Calculated properties

Q: What does r²SCAN give for SrAg$_2$Al$_3$ (P6/mmm, #191)?
A: The DOS within ~0.4 eV of E$_F$ is 0.262 states/eV per atom.

Q: What does PBEsol give for KRbSnI$_6$ (Pc, #7)?
A: The calculated band gap is 0.8 eV.

Task: estimate the rev-vdW-DF2 result for ZrSnS$_4$ (Pmn2$_1$, #31).
Answer: calculated band gap 0.0 eV

Q: What does HSE06 give for RbBeI3 (C2/m)?
A: The cell parameter a is 12.92 Å, the b is 10.25 Å, the cell parameter along the c axis is 6.285 Å, the crystallographic density D$_x$ is 3.813 g/cm³, the average nearest-neighbor distance is 2.677 Å and the β angle of the conventional unit cell is 96.16 °.

Task: estimate the AM05 result for MgAg$_2$Al$_2$ (P$\bar{1}$, #2).
Answer: calculated band gap 0.0 eV

Q: What does r²SCAN give for a Ca-for-Gd substitution ($\mathrm{Ca_{Gd}}$) in GdP$_5$ (P2$_1$/m, #11) (substituted fraction x = 1/6) (remark: doubtful)?
A: The total spin magnetic moment of the cell is 35.08 Bohr magnetons and the largest local spin magnetic moment μ$_{spin}$ is 7.071 Bohr magnetons.

Q: What does PET-OMat-S (machine-learned potential) give for Hf4TiMoSi4 (P4/m)?
A: The atomic volume is 17 Å3/atom.

Q: What does PBEsol give for neutral Ti on the Pt site ($\mathrm{Ti_{Pt}}$) in TiPt (P4/mmm, #123) (32-atom simulation cell)?
A: The DOS within ~0.4 eV of E$_F$ is 1.006 states/eV per atom.

Task: estimate the PBEsol result for a (100) slab of Sr$_2$Ca$_2$Mg (I4/mmm, #139) (thickness t = 6.2 Å).
Answer: γ$_{surf}$ 0.5 J/m^2

Task: estimate the HSE06 result for a (110) slab of SrH$_4$N$_2$ (I4$_1$/amd, #141) (thickness t = 7.7 Å).
Answer: CBM depth below vacuum 1.4 eV

Q: What does LAK give for neutral Hf on the Pd site ($\mathrm{Hf_{Pd}}$) in HfTiMoPd (P4mm, #99) (32-atom supercell, elemental reference states) (remark: doubtful: it includes the strain energy of another functional's geometry)?
A: The defect formation energy is 2.5 eV.

When ZnTe (F-43m) is measured, the band gap is 2.26 eV (298 K).
Task: estimate the HSE12s result for ZnTe (F$\bar{4}$3m, #216).
Answer: calculated largest E$_g$ near the Fermi energy 2.385 eV and calculated E$_{LUMO}$ − E$_{HOMO}$ 2.385 eV